Simulation summary

When aqueous [MoO2(H3SiO4)2(H2O)2] (distorted octahedral, singlet, ligand bound by 2 O, protonated at O ×6; ligand, in any protonation state: silicate) is calculated with B3LYP-D4/C-PCM with no outer waters, the r(O–H) for the most positive H is 0.970 angstrom, the zero-point vibrational energy is 398.6 kJ/mol and the number of atoms directly bonded to the molybdenum atom is 6.
When [WO(C6H6O7)(OH)2](aq) (distorted octahedral, singlet, ligand bound by 1 alcohol O and 2 carboxyl O, protonated at carboxyl O ×2; ligand, in any protonation state: citrate) is calculated with B3LYP-D4/C-PCM with no outer waters, the r(O–H) for the most positive H is 0.979 angstrom, the zero-point vibrational energy is 421.5 kJ/mol and the number of atoms directly bonded to the tungsten atom is 6.
When the aqueous [SnCl3(OH)2(H2O)]⁻ ion (singlet state, octahedral geometry) is calculated with B3LYP-D4/C-PCM with no outer waters, the r(O–H) for the most positive H is 0.974 angstrom, the zero-point vibrational energy is 140.5 kJ/mol and the number of atoms directly bonded to the tin atom is 6.
When [Pb(C3H2O4)(H2O)3](aq) (distorted seesaw, singlet, ligand bound by 1 carboxyl O; ligand, in any protonation state: malonate) is calculated with B3LYP-D4/C-PCM with no outer waters, the r(O–H) for the most positive H is 0.971 angstrom, the zero-point vibrational energy is 335.2 kJ/mol and the number of atoms directly bonded to the lead atom is 4.
We ran B3LYP-D4/C-PCM with no outer waters on the aqueous species In(HS)(H2O)5²⁺ (distorted octahedral, singlet; ligand, in any protonation state: sulfide) and found that its r(O–H) for the most positive H is 0.973 angstrom, its zero-point vibrational energy is 345.7 kJ/mol and its number of atoms directly bonded to the indium atom is 6.
When [IrCl(OH)(H2O)4]+ in aqueous media (singlet state, octahedral geometry) is calculated with B3LYP-D4/C-PCM with no outer waters, the r(O–H) for the most positive H is 0.974 angstrom, the zero-point vibrational energy is 308.7 kJ/mol and the number of atoms directly bonded to the iridium atom is 6.
We ran B3LYP-D4/C-PCM with no outer waters on aqueous [Ru(NH2OH)2(H2O)4]³⁺ (octahedral, doublet, ligand bound by 1 O on N and 1 amine N, protonated at O on N and amine N; ligand, in any protonation state: hydroxylamine) and found that its r(O–H) for the most positive H is 0.974 angstrom, its zero-point vibrational energy is 505.0 kJ/mol and its number of atoms directly bonded to the ruthenium atom is 6.
We ran B3LYP-D4/C-PCM with no outer waters on [Pb(C4H4O6)(H2O)](aq) (distorted seesaw, singlet, ligand bound by 1 alcohol OH and 2 carboxyl O, protonated at alcohol O and coordinated alcohol O; ligand, in any protonation state: L-tartrate) and found that its r(O–H) for the most positive H is 0.972 angstrom, its zero-point vibrational energy is 300.2 kJ/mol and its number of atoms directly bonded to the lead atom is 4.
We ran B3LYP-D4/C-PCM with no outer waters on aqueous [Cu(H3SiO4)(H2O)5]⁺ (octahedral, doublet, ligand bound by 1 O, protonated at O ×3; ligand, in any protonation state: silicate) and found that its r(O–H) for the most positive H is 0.972 angstrom, its zero-point vibrational energy is 446.7 kJ/mol and its number of atoms directly bonded to the copper atom is 6.
We ran B3LYP-D4/C-PCM with no outer waters on aqueous [CoF(H2O)5]⁺ (octahedral, quartet) and found that its r(O–H) for the most positive H is 0.971 angstrom, its zero-point vibrational energy is 322.2 kJ/mol and its number of atoms directly bonded to the cobalt atom is 6.
We ran B3LYP-D4/C-PCM with no outer waters on the aqueous [TiO(C2H3O2)(OH)2(H2O)2]⁻ ion (distorted octahedral, singlet, ligand bound by 1 carboxyl O; ligand, in any protonation state: acetate) and found that its r(O–H) for the most positive H is 0.970 angstrom, its zero-point vibrational energy is 337.0 kJ/mol and its number of atoms directly bonded to the titanium atom is 6.
We ran B3LYP-D4/C-PCM with no outer waters on aqueous [MoF2(OH)3(H2O)]⁻ (distorted octahedral, triplet) and found that its r(O–H) for the most positive H is 0.971 angstrom, its zero-point vibrational energy is 176.0 kJ/mol and its number of atoms directly bonded to the molybdenum atom is 6.